First-principles data

HfPdGa in P-62m by DFT-r2SCAN -> average Bader volume per Hf atom 14.0 Å^3, average Bader volume per Pd atom 21.0 Å^3, average Bader volume per Ga atom 16.2 Å^3
Nb6MnGa in Pm-3 by DFT-r2SCAN -> average Bader volume per Nb atom 17.2 Å^3, average Bader volume per Mn atom 16.1 Å^3, average Bader volume per Ga atom 18.2 Å^3
HfNi4Al3 in R-3m by DFT-r2SCAN -> average Bader volume per Hf atom 12.5 Å^3, average Bader volume per Ni atom 17.4 Å^3, average Bader volume per Al atom 6.9 Å^3
Y2PtZn in Fm-3m by DFT-r2SCAN -> average Bader volume per Y atom 15.7 Å^3, average Bader volume per Pt atom 32.5 Å^3, average Bader volume per Zn atom 22.9 Å^3
FeSnF4 in P-1 by r2SCAN+U -> average Bader volume per Fe atom 9.8 Å^3, average Bader volume per Sn atom 20.2 Å^3, average Bader volume per F atom 13.4 Å^3
BaCa2Se3 in P-3m1 by r2SCAN+rVV10 -> average Bader volume per Ba atom 27.0 Å^3, average Bader volume per Ca atom 14.2 Å^3, average Bader volume per Se atom 39.5 Å^3
C10H16I2N4S2Zn in P-1 by r2SCAN+rVV10 -> average Bader volume per N atom 11.8 Å^3, average Bader volume per H atom 6.7 Å^3, average Bader volume per Zn atom 12.7 Å^3, average Bader volume per C atom 9.8 Å^3, average Bader volume per S atom 26.8 Å^3, average Bader volume per I atom 52.5 Å^3
BaY4S6 in Cmcm by DFT-r2SCAN -> average Bader volume per Ba atom 25.5 Å^3, average Bader volume per Y atom 15.1 Å^3, average Bader volume per S atom 29.8 Å^3
CaIrGaAl in Cmc21 by DFT-r2SCAN -> average Bader volume per Ca atom 14.1 Å^3, average Bader volume per Ir atom 32.9 Å^3, average Bader volume per Ga atom 20.0 Å^3, average Bader volume per Al atom 11.9 Å^3
CrMn3Rh12 in P4/mmm by DFT-r2SCAN -> average Bader volume per Cr atom 9.4 Å^3, average Bader volume per Mn atom 9.9 Å^3, average Bader volume per Rh atom 15.0 Å^3
Ba4Zn4Al in P42/n by DFT-r2SCAN -> average Bader volume per Ba atom 34.1 Å^3, average Bader volume per Zn atom 35.0 Å^3, average Bader volume per Al atom 24.1 Å^3
Ca3Al2Sn3 in Pnma by DFT-r2SCAN -> average Bader volume per Ca atom 15.5 Å^3, average Bader volume per Al atom 16.6 Å^3, average Bader volume per Sn atom 45.1 Å^3
Eu2Si in Pnma by DFT-r2SCAN -> average Bader volume per Eu atom 23.8 Å^3, average Bader volume per Si atom 40.1 Å^3
K2WO4 in C2/m by DFT-r2SCAN -> average Bader volume per K atom 19.8 Å^3, average Bader volume per W atom 12.1 Å^3, average Bader volume per O atom 19.0 Å^3
Ba3V4(PO4)6 in P21 by r2SCAN+U -> average Bader volume per Ba atom 24.3 Å^3, average Bader volume per V atom 7.9 Å^3, average Bader volume per P atom 2.8 Å^3, average Bader volume per O atom 14.7 Å^3
C28H10F10 in P-1 by r2SCAN+rVV10 -> average Bader volume per C atom 10.0 Å^3, average Bader volume per H atom 6.6 Å^3, average Bader volume per F atom 15.2 Å^3
Na2ZnF5 in Immm by DFT-r2SCAN -> average Bader volume per Na atom 8.8 Å^3, average Bader volume per Zn atom 7.2 Å^3, average Bader volume per F atom 15.5 Å^3
CsLiIn2Cl8 in R-3 by r2SCAN+rVV10 -> average Bader volume per Cs atom 37.6 Å^3, average Bader volume per Li atom 3.7 Å^3, average Bader volume per In atom 17.1 Å^3, average Bader volume per Cl atom 31.6 Å^3
Sr2Pt4GaAl3 in P-4m2 by DFT-r2SCAN -> average Bader volume per Sr atom 17.6 Å^3, average Bader volume per Pt atom 30.9 Å^3, average Bader volume per Ga atom 15.3 Å^3, average Bader volume per Al atom 7.7 Å^3
C15H13N3 in P21 by r2SCAN+rVV10 -> average Bader volume per C atom 10.9 Å^3, average Bader volume per H atom 6.3 Å^3, average Bader volume per N atom 12.5 Å^3
Ti2Ta4C3S3 in C2/c by DFT-r2SCAN -> average Bader volume per Ti atom 8.9 Å^3, average Bader volume per Ta atom 12.1 Å^3, average Bader volume per C atom 12.0 Å^3, average Bader volume per S atom 19.0 Å^3
HgGeSe in Pmn21 by r2SCAN+rVV10 -> average Bader volume per Hg atom 31.2 Å^3, average Bader volume per Ge atom 19.8 Å^3, average Bader volume per Se atom 27.9 Å^3
Sc2Rh4GaAl in P4/mmm by DFT-r2SCAN -> average Bader volume per Sc atom 9.2 Å^3, average Bader volume per Rh atom 19.9 Å^3, average Bader volume per Ga atom 12.9 Å^3, average Bader volume per Al atom 7.2 Å^3
Tm2Al3Si2 in C2/m by DFT-r2SCAN -> average Bader volume per Tm atom 15.7 Å^3, average Bader volume per Al atom 15.7 Å^3, average Bader volume per Si atom 24.9 Å^3
CsAgBr2 in P4/nmm by r2SCAN+rVV10 -> average Bader volume per Cs atom 39.2 Å^3, average Bader volume per Ag atom 21.2 Å^3, average Bader volume per Br atom 38.0 Å^3
AgIn5Ga4 in P4/mmm by DFT-r2SCAN -> average Bader volume per Ag atom 20.4 Å^3, average Bader volume per In atom 22.7 Å^3, average Bader volume per Ga atom 21.0 Å^3
Ba2Zn2SnAs4 in C2/m by r2SCAN+rVV10 -> average Bader volume per Ba atom 26.5 Å^3, average Bader volume per Zn atom 15.3 Å^3, average Bader volume per Sn atom 24.3 Å^3, average Bader volume per As atom 30.0 Å^3
Mg14GaSn in P4/mmm by DFT-r2SCAN -> average Bader volume per Mg atom 17.3 Å^3, average Bader volume per Ga atom 53.2 Å^3, average Bader volume per Sn atom 56.6 Å^3
AlH3 in Pnnm by DFT-r2SCAN -> average Bader volume per Al atom 4.6 Å^3, average Bader volume per H atom 11.1 Å^3
Cs2LiCrI6 in P-3m1 by r2SCAN+U+rVV10 -> average Bader volume per Cs atom 40.3 Å^3, average Bader volume per Li atom 3.9 Å^3, average Bader volume per Cr atom 11.7 Å^3, average Bader volume per I atom 47.8 Å^3
MoCr2C in Cmcm by DFT-r2SCAN -> average Bader volume per Mo atom 13.7 Å^3, average Bader volume per Cr atom 9.5 Å^3, average Bader volume per C atom 9.2 Å^3
YNbO2(TeO3)2 in Cmce by DFT-r2SCAN -> average Bader volume per Y atom 12.1 Å^3, average Bader volume per Nb atom 9.2 Å^3, average Bader volume per Te atom 17.5 Å^3, average Bader volume per O atom 13.9 Å^3